Computed values

Nb₄Pt [C2/m, no. 12] by MACE-MPA-0 (machine-learned potential) => formation energy per atom -0.23 eV atom⁻¹
Ta2Cu2In [I4/mmm] by DFT-r2SCAN => formation energy per atom 0.16 eV atom⁻¹
Ti₂AgAl₃ [Cmmm, no. 65] by DFT-r2SCAN => formation energy per atom -0.36 eV atom⁻¹
Ga₃AlBAs₅ [Imm2, no. 44] by DFT-r2SCAN => formation energy per atom -0.30 eV atom⁻¹
AgY₄Ga₃ [P4/mmm, no. 123] by PET-OMat-S (machine-learned potential) => formation energy per atom -0.55 eV atom⁻¹
CoGeSi [P2₁/m, no. 11] by r2SCAN-L (remark: doubtful: it includes the strain energy of another functional's geometry) => formation energy per atom -0.06 eV atom⁻¹
ordered PbS₀.₄Se₀.₆ [R3m, no. 160] by rev-vdW-DF2 (remark: doubtful: it relaxed to a cell whose proportions differ from the given one's by over 8%) => formation energy per atom -0.41 eV atom⁻¹
Ni₂PbO₄ [Fd3̄m, no. 227] by DFT-r2SCAN => formation energy per atom -1.10 eV atom⁻¹
MgAgPdAu [Pmmm] by DFT-HSE06 => formation energy per atom -0.51 eV atom⁻¹
ZrTa₂NbB₄ [Pmm2, no. 25] by DFT-PBEsol => formation energy per atom -0.83 eV atom⁻¹
ordered Ta₀.₇₅Nb₀.₂₅W [P4/mmm, no. 123] by DFT-PBEsol => formation energy per atom -0.09 eV atom⁻¹
ordered Mg₀.₇₅Hg₀.₂₅O [Pmmm, no. 47] by DFT-HSE06 => formation energy per atom -2.02 eV atom⁻¹
Ta₂V₃Co [R3̄m, no. 166] by DFT-PBEsol => formation energy per atom -0.19 eV atom⁻¹
InGa4As5 [R3m] by DFT-PBEsol => formation energy per atom -0.27 eV atom⁻¹
BaMgPd₂Ag₂ [P3̄m1, no. 164] by rSCAN (remark: doubtful: it includes the strain energy of another functional's geometry) => formation energy per atom -0.31 eV atom⁻¹
Sr2AuN [R3m] by PET-MAD-S 1.6 (machine-learned potential) => formation energy per atom -0.74 eV atom⁻¹
SrGe₂Te₃ [P3̄m1, no. 164] by PET-OMAD-S (machine-learned potential) => formation energy per atom -0.56 eV atom⁻¹
Cr₂In [I4/mmm, no. 139] by GAM => formation energy per atom 0.40 eV atom⁻¹
ZrNb₂WP₄ [Pmm2, no. 25] by DFT-PBEsol => formation energy per atom -1.00 eV atom⁻¹
La4Si3GeO14 [Pm] by DFT-r2SCAN => formation energy per atom -3.30 eV atom⁻¹
Nb₈Mn [I4/mmm, no. 139] by SevenNet-0 (machine-learned potential) => formation energy per atom 0.02 eV atom⁻¹
Co₃CuN [Pm3̄m, no. 221] by DFT-HSE06 => formation energy per atom -0.04 eV atom⁻¹
La₄Rh₄AgAu [C2/m, no. 12] by PET-OMat-S (machine-learned potential) => formation energy per atom -0.66 eV atom⁻¹
ordered Ca₅Mg₀.₅Cd₀.₅ [I4/mmm, no. 139] by revTPSS (remark: doubtful: it includes the strain energy of another functional's geometry) => formation energy per atom -0.06 eV atom⁻¹
Ti₂CoIr₃ [R3̄m, no. 166] by DFT-PBEsol => formation energy per atom -0.43 eV atom⁻¹
LaHBrI [P63mc] by vdW-DF3-opt1 => formation energy per atom -1.75 eV atom⁻¹
BaO2 [Fm-3m] by DFT-HSE06 (remark: doubtful: it includes the strain energy of another functional's geometry) => formation energy per atom -0.46 eV atom⁻¹; vs measured: BaO2 (I4/mmm): formation enthalpy = -634.3 kJ/mol (single crystal, 298 K)
Ge₆SiC [Pm, no. 6] by optB88-vdW (remark: doubtful: it includes the strain energy of another functional's geometry) => formation energy per atom 0.31 eV atom⁻¹
Cu₅In [P6̄2m, no. 189] by AM05 => formation energy per atom 0.02 eV atom⁻¹
Ca₆Se₃TeS₂ [C2/m, no. 12] by DFT-HSE06 => formation energy per atom -2.16 eV atom⁻¹
Ti₆SnPb [Amm2, no. 38] by DFT-r2SCAN => formation energy per atom -0.23 eV atom⁻¹
TaV₄CN₄ [P3m1, no. 156] by mBEEF (remark: doubtful: it includes the strain energy of another functional's geometry) => formation energy per atom -0.97 eV atom⁻¹